Computed values

DD-PBE0 on HSE06 geometries gives Cr on Sn's site in rutile SnO2 [P42/mnm] (charge +2, spin 1, about C2v symmetry, nucleus: Sn with 6 O at 2.05 to 2.13 Å, 3.16 Å from the atom with the most spin, mean of 2 alike) (remark: the isotropic part lacks core polarization) an isotropic component of the tin-119 hyperfine tensor of -201 MHz and an axial component b of the tin-119 hyperfine tensor (A∥ = A_iso + 2b) of -6.14 MHz.